First-principles data

Within BEEF-vdW, Sr2ScO3Cl [P4/nmm] is found to have a calculated direct band gap of 4.378 eV. Within HSE06@PBE, ordered Ge0.5Si0.5O2 [#7] is found to have a calculated max. energy gap near EF of 6.350 eV and a calculated electronic gap between occupied and empty levels of 6.350 eV.